- orthorhombic Ta₂Mo₂Ge₃Si₅ in Amm2: MACE-MPA-0 (machine-learned potential) K_0 195 GPa
- monoclinic Nb₆C₅N in C2/m: LDA D_calc 8.108 g/cm3, avg. NN distance r_NN 2.181 Å, unit-cell parameter a 5.416 Å, b-axis lattice constant 9.371 Å, unit-cell parameter c 5.407 Å, β angle of the conventional unit cell 109.5 degrees